Computed values

Calculations on the etch step (*Si)GeF3 + H2O(g) → *SiH + GeF3(OH)(g) (H2O breaking the last Ge-Si back bond) on (111) surface of silicon with every outermost atom terminated by a single hydrogen atom (periodic slab with a lateral area of 1.15 nm²) with HSE06-D3(BJ)//r2SCAN+rVV10 with a CCSD(T) cluster correction (remark: r2SCAN+rVV10 missed its lab check on barriers) yield a barrier height ΔE‡ above the adsorbed pre-reaction complex of 2.56 eV, an energy of the transition state with respect to the infinitely separated reactants of 2.34 eV, an E(TS) − E(adsorbed products) of 2.14 eV and an overall reaction barrier, taken as the greatest climb from any state to a later one on the energy profile including desorption of 2.56 eV.

Calculations on the reaction O-SiH2(NEt2)* + NH3 → O-SiH2(NH2)* + HNEt2 (co-reactant's ligand exchange; following O-H* + SiH2(NEt2)2 → O-SiH2(NEt2)* + HNEt2; the grafted Si is bonded to one O of the surface) on α-cristobalite SiO2(101) with 4.9 single silanols per nm² (1.63 nm² cell) with ωB97M-V//r2SCAN+rVV10 with a CCSD(T) cluster correction (remark: r2SCAN+rVV10 missed its lab check on barriers; a higher saddle may lie on the way; the saddle covers only part of the step) yield a ΔE‡ (from the adsorbed state) of 0.69 eV, an ETS − E(separated reactants) of 0.21 eV, a reverse activation barrier measured from the adsorbed final state of 0.57 eV and an energetic span of the reaction path, desorption included (largest rise from any state to a later one) of 0.69 eV.

Calculations on the reaction HfCp(NMe2)3 → Hf(C5H5)(NMe2)2* + NMe2* (opening one of the surface's Si-N bonds; HfCp(NMe2)3 = (cyclopentadienyl)tris(dimethylamido)hafnium) on amorphous Si3N4 with F and NH surface densities of 4.3 and 4.3 nm⁻², respectively (lateral cell area: 1.16 nm²) with r2SCAN+rVV10 (remark: this method missed its lab check on barriers; a higher saddle may lie on the way; crowded by its periodic images; its edge-sharing tetrahedra may be unusually reactive; one patch of a glass that a learned potential made; the adsorbed molecule has a nearly broken bond; the saddle covers only part of the step; the slab has a lower form) yield a barrier height measured from the adsorbed state of 0.35 eV.

With HSE06-D3(BJ)//r2SCAN+rVV10 with a ωB97M-V cluster correction, we obtain for the reaction H* + H* → H2(g) (recombinative desorption) at the two atoms of one dimer (Si-H and Si-H) on H-covered Si(001)-(2×1) having one C atom as the nearest non-bonded neighbour of the reaction site among equivalent top-layer sites (2.36 nm² slab cell) (remark: r2SCAN+rVV10 missed its lab check on barriers) a forward reaction barrier, Ea,fwd of 2.83 eV and a reverse activation barrier measured from the adsorbed final state of 0.61 eV.